Relaxed structures from a DFT study of CoH(PF3)4 adsorbed on Co/Si-terminated CoSi(100) precovered with 2.6 PF3 per nm²

They can include metastable forms and reference structures, such as a clean host or a free molecule. Learned potentials proposed many of the starting structures, and made any amorphous part.

A slab (Co65F24HP8Si64), relaxed in rev-vdW-DF2 with the first 64 atoms held:
162
Lattice="12.4992 0 0 0 12.4992 0 0 0 27.5" pbc="T T F"
Co 0 2.219 6
Co 6.25 2.219 6
Co 3.125 5.344 6
Co 9.374 5.344 6
Co 0 8.469 6
Co 6.25 8.469 6
Co 3.125 11.594 6
Co 9.374 11.594 6
Si 0.983 0 6.055
Si 7.232 0 6.055
Si 4.107 3.125 6.055
Si 10.357 3.125 6.055
Si 0.983 6.25 6.055
Si 7.232 6.25 6.055
Si 4.107 9.374 6.055
Si 10.357 9.374 6.055
Si 4.687 0.58 6.874
Si 10.937 0.58 6.874
Co 2.468 1.562 6.929
Co 8.718 1.562 6.929
Si 1.562 3.704 6.874
Si 7.812 3.704 6.874
Co 5.593 4.687 6.929
Co 11.842 4.687 6.929
Si 4.687 6.829 6.874
Si 10.937 6.829 6.874
Co 2.468 7.812 6.929
Co 8.718 7.812 6.929
Si 1.562 9.954 6.874
Si 7.812 9.954 6.874
Co 5.593 10.937 6.929
Co 11.842 10.937 6.929
Co 4.687 2.468 8.21
Co 10.937 2.468 8.21
Co 1.562 5.593 8.21
Co 7.812 5.593 8.21
Co 4.687 8.718 8.21
Co 10.937 8.718 8.21
Co 1.562 11.842 8.21
Co 7.812 11.842 8.21
Si 0.58 1.562 8.264
Si 6.829 1.562 8.264
Si 3.704 4.687 8.264
Si 9.954 4.687 8.264
Si 0.58 7.812 8.264
Si 6.829 7.812 8.264
Si 3.704 10.937 8.264
Si 9.954 10.937 8.264
Co 5.344 0 9.138
Co 11.594 0 9.138
Si 3.125 0.983 9.084
Si 9.374 0.983 9.084
Co 2.219 3.125 9.138
Co 8.469 3.125 9.138
Si 0 4.107 9.084
Si 6.25 4.107 9.084
Co 5.344 6.25 9.138
Co 11.594 6.25 9.138
Si 3.125 7.232 9.084
Si 9.374 7.232 9.084
Co 2.219 9.374 9.138
Co 8.469 9.374 9.138
Si 0 10.357 9.084
Si 6.25 10.357 9.084
Co 0.014 2.227 10.426
Co 6.26 2.226 10.429
Co 3.14 5.336 10.419
Co 9.388 5.351 10.419
Co 0.015 8.461 10.42
Co 6.264 8.464 10.42
Co 3.139 11.585 10.429
Co 9.387 11.603 10.429
Si 7.235 0.005 10.496
Si 4.11 3.125 10.502
Si 10.361 3.136 10.497
Si 0.985 6.246 10.488
Si 7.236 6.26 10.492
Si 4.112 9.369 10.488
Si 10.357 9.38 10.48
Si 0.984 12.497 10.489
Si 4.697 0.566 11.307
Si 10.949 0.566 11.301
Co 2.488 1.53 11.306
Si 1.576 3.69 11.299
Si 7.833 3.7 11.297
Co 5.591 4.693 11.346
Si 4.705 6.82 11.303
Si 10.949 6.82 11.294
Co 2.483 7.791 11.292
Co 8.707 7.819 11.344
Si 1.569 9.941 11.299
Si 7.825 9.943 11.306
Co 5.603 10.909 11.307
Co 11.854 10.909 11.299
Co 8.712 1.567 11.357
Co 11.842 4.695 11.356
Co 4.742 2.477 12.631
Co 10.978 2.471 12.602
Co 1.617 5.604 12.602
Co 7.861 5.585 12.601
Co 4.737 8.706 12.614
Co 10.967 8.706 12.576
Co 1.598 11.848 12.605
Co 7.85 11.827 12.613
Si 0.601 1.531 12.846
Si 0.591 7.787 12.835
Si 6.863 1.507 12.871
Si 9.98 4.639 12.88
Si 3.727 4.653 12.878
Si 6.853 7.754 12.903
Si 3.724 10.899 12.852
Si 9.979 10.884 12.851
Si 3.207 0.924 13.446
Co 2.205 3.061 13.402
Si 6.345 4.027 13.431
Si 3.186 7.185 13.409
Si 9.461 7.151 13.435
Co 2.197 9.306 13.418
Si 0.073 10.295 13.439
Si 6.321 10.291 13.424
Co 5.332 12.421 13.427
Co 11.575 12.429 13.409
Si 9.47 0.897 13.464
Si 0.099 4.037 13.466
Co 11.616 6.169 13.547
Co 8.491 3.025 13.554
Co 5.357 6.123 13.568
Co 8.494 9.257 13.562
P 8.664 3.146 15.603
P 5.308 6.191 15.629
P 11.951 6.412 15.572
P 8.661 9.476 15.613
H 2.821 12.224 16.008
F 5.634 0.224 16.203
F 0.869 6.053 16.184
F 11.841 7.865 16.196
F 2.063 9.4 16.163
F 9.794 10.419 16.197
F 10.035 2.784 16.308
F 8.438 4.544 16.309
F 12.412 12.33 16.318
F 3.977 6.649 16.369
F 6.3 7.146 16.41
F 4.405 9.679 16.409
F 7.459 10.086 16.448
F 0.945 1.961 16.487
F 7.721 2.29 16.544
F 5.551 4.89 16.501
F 8.942 8.233 16.549
F 4.414 2.231 16.565
F 11.071 5.661 16.646
P 3.08 10.149 17.129
P 0.997 0.559 17.213
P 4.54 0.795 17.202
Co 2.838 12.163 17.51
F 3.075 9.089 18.298
F 0.063 0.911 18.435
F 5.505 1.16 18.393
P 2.836 12.111 19.588
F 1.696 11.325 20.327
F 4.072 11.489 20.33
F 2.741 0.965 20.38

A slab (Co65F24HP8Si64), relaxed in rev-vdW-DF2 with the first 64 atoms held:
162
Lattice="12.4992 0 0 0 12.4992 0 0 0 27.5" pbc="T T F"
Co 0 2.219 6
Co 6.25 2.219 6
Co 3.125 5.344 6
Co 9.374 5.344 6
Co 0 8.469 6
Co 6.25 8.469 6
Co 3.125 11.594 6
Co 9.374 11.594 6
Si 0.983 0 6.055
Si 7.232 0 6.055
Si 4.107 3.125 6.055
Si 10.357 3.125 6.055
Si 0.983 6.25 6.055
Si 7.232 6.25 6.055
Si 4.107 9.374 6.055
Si 10.357 9.374 6.055
Si 4.687 0.58 6.874
Si 10.937 0.58 6.874
Co 2.468 1.562 6.929
Co 8.718 1.562 6.929
Si 1.562 3.704 6.874
Si 7.812 3.704 6.874
Co 5.593 4.687 6.929
Co 11.842 4.687 6.929
Si 4.687 6.829 6.874
Si 10.937 6.829 6.874
Co 2.468 7.812 6.929
Co 8.718 7.812 6.929
Si 1.562 9.954 6.874
Si 7.812 9.954 6.874
Co 5.593 10.937 6.929
Co 11.842 10.937 6.929
Co 4.687 2.468 8.21
Co 10.937 2.468 8.21
Co 1.562 5.593 8.21
Co 7.812 5.593 8.21
Co 4.687 8.718 8.21
Co 10.937 8.718 8.21
Co 1.562 11.842 8.21
Co 7.812 11.842 8.21
Si 0.58 1.562 8.264
Si 6.829 1.562 8.264
Si 3.704 4.687 8.264
Si 9.954 4.687 8.264
Si 0.58 7.812 8.264
Si 6.829 7.812 8.264
Si 3.704 10.937 8.264
Si 9.954 10.937 8.264
Co 5.344 0 9.138
Co 11.594 0 9.138
Si 3.125 0.983 9.084
Si 9.374 0.983 9.084
Co 2.219 3.125 9.138
Co 8.469 3.125 9.138
Si 0 4.107 9.084
Si 6.25 4.107 9.084
Co 5.344 6.25 9.138
Co 11.594 6.25 9.138
Si 3.125 7.232 9.084
Si 9.374 7.232 9.084
Co 2.219 9.374 9.138
Co 8.469 9.374 9.138
Si 0 10.357 9.084
Si 6.25 10.357 9.084
Co 0.015 2.209 10.424
Co 6.264 2.213 10.417
Co 3.138 5.351 10.433
Co 9.388 5.356 10.428
Co 0.013 8.461 10.419
Co 6.262 8.476 10.423
Co 3.138 11.588 10.419
Co 9.391 11.602 10.424
Si 7.237 0.012 10.492
Si 4.11 3.118 10.485
Si 10.356 3.125 10.488
Si 0.987 6.253 10.498
Si 7.236 6.258 10.493
Si 4.109 9.381 10.5
Si 10.359 9.375 10.491
Si 0.986 12.493 10.488
Si 4.701 0.57 11.301
Si 10.946 0.562 11.304
Co 2.483 1.536 11.302
Si 1.567 3.689 11.303
Si 7.822 3.694 11.304
Co 5.605 4.655 11.297
Co 11.857 4.654 11.301
Si 4.706 6.818 11.3
Si 10.954 6.817 11.296
Si 1.575 9.945 11.306
Si 7.828 9.947 11.299
Co 5.584 10.944 11.344
Co 11.857 10.911 11.297
Co 8.711 1.568 11.357
Co 2.474 7.815 11.354
Co 8.717 7.819 11.354
Co 4.739 2.459 12.604
Co 10.98 2.469 12.592
Co 1.603 5.6 12.615
Co 7.842 5.585 12.601
Co 4.745 8.722 12.617
Co 10.992 8.732 12.61
Co 1.608 11.839 12.61
Co 7.851 11.829 12.59
Si 0.603 1.532 12.848
Si 3.734 4.649 12.835
Si 9.979 4.642 12.848
Si 6.857 1.508 12.887
Si 0.601 7.775 12.86
Si 6.863 7.764 12.887
Si 3.72 10.887 12.887
Si 9.975 10.906 12.857
Si 3.195 0.928 13.425
Co 2.214 3.055 13.418
Si 0.089 4.047 13.449
Si 6.315 4.048 13.434
Co 5.338 6.174 13.414
Co 11.576 6.181 13.399
Si 9.475 7.145 13.447
Si 0.064 10.319 13.437
Si 6.337 10.284 13.436
Co 11.579 12.438 13.425
Si 9.469 0.91 13.476
Co 8.49 3.033 13.549
Si 3.234 7.146 13.462
Co 2.231 9.259 13.555
Co 8.493 9.273 13.551
Co 5.361 12.39 13.557
P 5.458 0.059 15.607
P 8.663 3.327 15.582
P 2.216 9.23 15.617
P 8.677 9.376 15.608
F 3.023 4.065 16.109
F 8.553 4.802 16.152
F 5.077 1.434 16.292
F 10.002 2.931 16.335
F 9.208 10.713 16.266
F 12.293 1.278 16.39
F 11.85 5.426 16.44
F 1.235 8.228 16.358
F 9.636 8.39 16.398
F 3.522 8.877 16.434
F 1.808 10.53 16.422
F 6.83 12.328 16.357
F 7.398 9.181 16.52
F 4.567 11.627 16.523
F 2.159 1.13 16.592
F 7.658 2.651 16.597
P 0.918 1.621 17.445
P 2.724 4.208 17.655
F 3.034 5.743 17.794
P 12.175 5.023 17.941
F 4.087 3.645 18.191
F 0.746 0.339 18.341
Co 0.947 3.446 18.407
F 10.698 4.977 18.478
F 0.054 6.465 18.453
H 12.193 2.82 18.909
P 1.383 3.385 20.428
F 2.728 3.988 20.995
F 1.444 1.986 21.149
F 0.386 4.09 21.425
